DFT results

orthorhombic barium calcium sulfide (Ba2CaS3) in Immm, same cell size and shape as Ba2SrS3; DFT-PBEsol; lowest optical phonon frequency at Γ (imaginary shown as negative) 39.93 1/cm; mean electronic dielectric constant ε_∞ 4.998; orientationally averaged refractive index in the long-wavelength limit 2.236
cubic LaAgCu4 intermetallic in F-43m; DFT-HSE06; lowest optical phonon frequency at Γ (imaginary shown as negative) 91.50 1/cm
trigonal ReS3TeW in P3m1, applied [0001]–[1-100] shear of +2.25%; rVV10; lowest optical phonon frequency at Γ (imaginary shown as negative) 17.51 1/cm
ZrTiNi6 in Cmmm; SevenNet-0 (machine-learned potential); lowest optical phonon frequency at Γ (imaginary shown as negative) 96.17 1/cm
cubic Cu3PTe4 in P-43m; DFT-HSE06; lowest optical phonon frequency at Γ (imaginary shown as negative) 55.38 1/cm
cubic LiNbOsPb intermetallic in F-43m, same cell size and shape as LiNbOsSn; N12; lowest optical phonon frequency at Γ (imaginary shown as negative) 168.8 1/cm; mean electronic dielectric constant ε_∞ 26.80; orientationally averaged refractive index in the long-wavelength limit 5.177; birefringence n_∥ − n_⊥ relative to the optic axis 0.000
ZrS2 in R-3m, at 0.5 GPa; r2SCAN+D3(BJ); lowest optical phonon frequency at Γ (imaginary shown as negative) 163.3 1/cm
BaPtSi3 in I4mm; optB88-vdW; lowest optical phonon frequency at Γ (imaginary shown as negative) 112.5 1/cm